{"formula": "the reaction CH2C* → CH2* + C* on Al-terminated Al3Ti(110)", "xc": "r2SCAN+rVV10//rev-vdW-DF2", "remark": "not checked against measurements", "reaction energy (each species adsorbed separately) [eV]": 0.62}
{"formula": "bare Cu(111)", "case": "reaction Hf(NMe2)4 → C8H23HfN4* + H* (by C-H scission; Hf(NMe2)4 = tetrakis(dimethylamido)hafnium) at a full inhibitor layer of iodoethane (bound by EtI → C2H5* + I*; 2.7 per nm²), 1.48 nm² cell", "xc": "rev-vdW-DF2//r2SCAN+rVV10", "remark": "not checked against measurements; the inhibitors move aside, over an unknown barrier", "transition-state energy (relative to the separated reactants) [eV]": 0.28, "activation barrier (from the adsorbed state) [eV]": 0.91}
{"formula": "gas-phase ion-pair formation e⁻ + YMe2(OH) → YMe2⁺ + OH⁻ + e⁻", "xc": "PBE0-D3(BJ)//ωB97X-D3(BJ)", "remark": "not checked against measurements", "thermochemical threshold energy at 0 K [eV]": 9.37}
{"formula": "reaction AlCl* → Al* + Cl* on the Al/Sc-terminated Al3Sc(111) surface", "xc": "optB88-vdW//rev-vdW-DF2", "remark": "the same calculation in rev-vdW-DF2 missed its lab check", "activation barrier from the adsorbed reactant [eV]": 0.20, "energy of the transition state relative to the gas-phase reactant [eV]": -1.75}
{"formula": "amorphous Al2O3 with 7.2 OH per nm²", "case": "reaction InCp → In* + C5H5* (InCp = (cyclopentadienyl)indium), 1.11 nm² cell, gas at 10 Pa", "xc": "transition-state theory on rev-vdW-DF2//r2SCAN+rVV10", "remark": "this method missed its lab check on sticking probabilities; a higher saddle may lie on the way; one patch of a glass that a learned potential made; other bonds change too; the adsorbed molecule has a nearly broken bond; the product can fall back, so it assumes a further step that takes 1 s; the slab has a lower form; with estimated vibrations", "log10 of the net rate per site in s⁻¹, ignoring competing reactions (150 °C)": -13.6, "log10 of the net rate per site in s⁻¹, ignoring competing reactions (250 °C)": -13.5, "log10 of the net rate per site in s⁻¹, ignoring competing reactions (350 °C)": -13.4, "log10 of the net rate per site in s⁻¹, ignoring competing reactions (450 °C)": -13.3}
{"formula": "P42/nmc tetragonal ZrO2, Ca on 6.25% of cation sites, compensating O vacancies on 3.12% of O sites", "case": "fully relaxed Zr30Ca2O62 supercell, one special quasi-random structure", "xc": "r2SCAN+rVV10", "remark": "this method missed its lab check; the polar phase is strongly distorted", "energy relative to the polar Pca21 phase [meV per formula unit]": -23.4}
{"formula": "monoclinic (P21/c) Hf0.5Zr0.5O2 with Mg on 9.38% of the cation sites and compensating vacancies on 4.69% of the O sites", "case": "stress-free, one quasi-random Zr15Hf14Mg3O61 cell", "xc": "r2SCAN meta-GGA", "remark": "not checked against measurements", "energy relative to the polar Pca21 phase [meV per formula unit]": -50.1}
{"formula": "monoclinic zirconium oxide", "sg": "No. 14", "case": "Zr self-interstitial, charge -1, spin 1/2, about C1 symmetry, nucleus: Zr with 7 O at 2.04 to 2.34 Å, 4.19 Å from the atom with the most spin", "xc": "HSE06 hybrid DFT", "net spin on the atom (in its Voronoi cell) [electrons]": -0.061, "net s spin on the atom (in its PAW sphere) [electrons]": -0.006, "net d spin on the atom (in its PAW sphere) [electrons]": -0.046}
{"formula": "reaction Al(CH3CH(CH2)CH3)3F* + TiF3* → Al(CH3CH(CH2)CH3)2F* + Ti(CH3CH(CH2)CH3)F3* on Al-terminated γ-TiAl(110)", "xc": "harmonic transition-state theory on optB88-vdW//rev-vdW-DF2", "remark": "the same calculation in rev-vdW-DF2 missed its lab check on barriers", "log10 of the forward rate constant in s⁻¹ (200 °C, per site at unit coverages)": 8.4, "log10 of the forward rate constant in s⁻¹ (300 °C, per site at unit coverages)": 9.1, "log10 of the forward rate constant in s⁻¹ (400 °C, per site at unit coverages)": 9.6, "log10 of the backward rate constant in s⁻¹ (300 °C, per site at unit coverages)": 4.6}
{"formula": "polar orthorhombic (Pca21) Hf0.5Zr0.5O2 with Ce on 6.25% of the cation sites", "case": "(111) film at -3% biaxial strain, one quasi-random Hf15Zr15Ce2O64 cell, lowest unconstrained path found for polarization reversal in 32 formula units", "xc": "DFT (PBEsol)", "remark": "not checked against measurements; the path passes a structure below both polar states", "switching barrier [meV per formula unit]": 7.2}
{"formula": "(2×1)-reconstructed Si(100) surface with one Si–OH and one Si–H per dimer, all Si–OH on the same side of the row", "case": "surface Si atom (bonded to H and 2 Si, and to O of the adsorbate; 1.4 Å below the adsorbate-free surface's top heavy atom) beside reacted N2O (split into N2 (with no bond to the surface) and O (on Si)), surface coverage 0.85 nm⁻²", "xc": "HSE06 ΔSCF on r2SCAN+rVV10 geometries", "remark": "other products may be lower", "core-level Si 2p3/2 binding energy (from the vacuum level of the adsorbate-free surface, calibrated to one measured line) [eV]": 104.87, "core-level Si 2p3/2 binding-energy shift (relative to the substrate's own line) [eV]": 1.19}
{"formula": "wolfram (W)", "sg": "No. 223", "case": "interstitial Cu atom", "xc": "r2SCAN meta-GGA", "Bader charge of Cu [e]": -0.80, "magnetic moment of Cu [μB]": 0.0, "relaxation volume [Å³]": 15.9, "shortest Cu-W distance [Å]": 2.23}
{"formula": "CHCN(ads) on CoSi2(111) with Si termination", "xc": "optB88-vdW//rev-vdW-DF2", "remark": "the same calculation in rev-vdW-DF2 missed its lab check", "formation energy (against CH4(g), NH3(g) and H2(g)) [eV]": 3.50}
{"formula": "the gas-phase dissociative ionization e⁻ + CoCp(C2H4)2 → Co(C2H4)2⁺ + Cp + 2 e⁻", "xc": "ωB97M-V//ωB97X-D3(BJ)", "remark": "not checked against measurements", "thermochemical threshold energy at 0 K [eV]": 8.58}
{"formula": "IGZO (ZnInGaO4)", "sg": "No. 160", "case": "Sb replacing Zn, best-case growth conditions for incorporation, μ_Sb = 0 eV and μ_Zn = -0.92 eV with the elemental standard states as zero", "xc": "r2SCAN with HSE06 band edges", "remark": "not checked against measurements", "formation energy with Fermi level at valence band top (charge +2) [eV]": -3.44, "formation energy with Fermi level at valence band top (charge +1) [eV]": -1.23}
{"formula": "gaseous MnI(CO)", "case": "name: carbonyliodomanganese", "xc": "ωB97M-V//ωB97X-D3(BJ)", "ground-state spin multiplicity": 5}